fluorinated α-Al2O3(0001), with 15.3 bridging F per nm², recoil ejection of O from the surface, single trajectory, O bonded to 4 Al atoms of the slab and 2.07 Å lower than the highest atom, given 23.24 eV of kinetic energy along the outward normal, 1.37 nm² supercell, T = 0 K | r2SCAN molecular dynamics | greatest force pulling the O back: 15.94 eV/Å | rise of the O at the greatest force: 1.15 Å | angle of its flight from the normal (as the O comes clear): 1 degrees | kinetic energy of its lateral motion (as the O comes clear): 0.00 eV | kinetic energy of the slab (as the O comes clear): 4.64 eV | largest displacement in the slab (as the O comes clear): 1.17 Å
bare amorphous InGaZnO4, recoil ejection of O from the surface, kick along the outward normal to the O atom, which has 1 O-In and 1 O-Ga bonds to the surface and is outermost, 1.16 nm² cell at 0 K, one trajectory after a recoil of 6.035 eV | r2SCAN molecular dynamics (remark: a learned potential made the glass) | greatest force pulling the O back: 5.14 eV/Å | rise of the O at the greatest force: 0.71 Å | angle of its flight from the normal (as the O comes clear): 23 degrees | kinetic energy of its lateral motion (as the O comes clear): 0.07 eV | kinetic energy of the slab (as the O comes clear): 0.24 eV | largest displacement in the slab (as the O comes clear): 0.32 Å
initially bare TiN(100), then modified (N replaced by O: 5.6 per nm²), recoil ejection of O from the surface, single trajectory, O bonded to 5 Ti atoms of the slab and 0.16 Å lower than the highest atom, given 9.549 eV of kinetic energy along the outward normal, 0.71 nm² supercell, T = 0 K | r2SCAN molecular dynamics | greatest force pulling the O back: 3.76 eV/Å | rise of the O at the greatest force: 1.70 Å | angle of its flight from the normal (as the O comes clear): 0 degrees | kinetic energy of its lateral motion (as the O comes clear): 0.00 eV | kinetic energy of the slab (as the O comes clear): 0.33 eV | largest displacement in the slab (as the O comes clear): 0.17 Å
α-cristobalite SiO2(101) with 4.9 single silanols per nm², recoil ejection of O from the surface, kick along the outward normal to the O atom, which has 2 O-Si bonds to the surface and lies 1.50 Å below the highest atom, 1.63 nm² cell at 0 K, one trajectory after a recoil of 12.07 eV | r2SCAN molecular dynamics | greatest force pulling the O back: 7.78 eV/Å | rise of the O at the greatest force: 0.98 Å | angle of its flight from the normal (as the O comes clear): 36 degrees | kinetic energy of its lateral motion (as the O comes clear): 0.17 eV | kinetic energy of the slab (as the O comes clear): 2.41 eV | largest displacement in the slab (as the O comes clear): 0.83 Å